Computed values

compound & case & theory & remark & result \\
\hline
TiBr4 on an otherwise clean Ir(111) surface & undissociated, 0.98 molecules/nm² & r2SCAN+rVV10 & this method missed its lab check & binding energy to the surface (negative if bound) -2.87 eV \\
trimethyl(pyrrolidino)silane adsorbed on bare θ-TaN(0001), ending in Ta & coverage 1.12 per nm², intact & vdW-DF2 & the same calculation in r2SCAN+rVV10 missed its lab check; the surface is metastable, as it has a lower form; at best metastable, as a reacted form is lower in r2SCAN+rVV10 & binding energy to the surface (negative if bound) -0.64 eV \\
O2 adsorbed on Ru(0001) precovered with 11.8 O per nm² & 1.02 nm² cell & rev-vdW-DF2 & this method missed its lab check on clean surfaces & ΔE_ads (negative for stable adsorption) -1.07 eV \\
O3* on O-precovered Rh(111), 9.9 O nm⁻² & surface cell area 1.01 nm² & rev-vdW-DF2 & this method missed its lab check on clean surfaces; the layer rearranges into a higher form than its reference, and a lower one may exist; it may split as it lands; the search may have missed a lower arrangement of the layer & ΔE_ads (negative for stable adsorption) -1.19 eV \\
AlMe3 adsorbed on chlorinated α-Al2O3(0001), with 5.1 terminal Cl and 5.1 bridging OH per nm² & undissociated, 0.73 molecules/nm² & r2SCAN+rVV10 & not checked against measurements; counts from the monomer, though the vapour can be largely dimers; at best metastable, as a reacted form is lower in r2SCAN+rVV10 & binding energy to the surface (negative if bound) -0.54 eV \\
c-[CH2CH2CH2CH2CH2CH2] adsorbed on Mo5Si3(110) with Si termination & - & optB88-vdW//rev-vdW-DF2 & the same calculation in rev-vdW-DF2 missed its lab check & ΔE_ads (negative for stable adsorption) -0.61 eV; formation energy relative to CH4(g) and H2(g) 3.22 eV \\
octafluorocyclobutane adsorbed on fluorinated monoclinic HfO2(001), with 7.6 bridging F per nm² & undissociated, 0.95 molecules/nm² & rev-vdW-DF2//r2SCAN+rVV10 & not checked against measurements; one of several forms of this termination; the surface is metastable, as it has a lower form & binding energy to the surface (negative if bound) -0.40 eV \\
HfCl4 on 4H-polytype SiC(0001) whose top Si atoms each carry one H & undissociated, 1.02 molecules/nm² & rev-vdW-DF2//r2SCAN+rVV10 & not checked against measurements & binding energy to the surface (negative if bound) -0.31 eV \\